Compound	Symmetry	Theory	V-number
C20H12F4N2	P21/c	r²SCAN+rVV10 shifted to the HSE06 gap	5.7
Ca3AgHf3F20	P63/m	r²SCAN shifted to the HSE06 gap	3.4
C30H24N4	P-1	r²SCAN+rVV10 shifted to the HSE06 gap	5.3
C15H8BrNS2	P-1	r²SCAN+rVV10 shifted to the HSE06 gap	7.6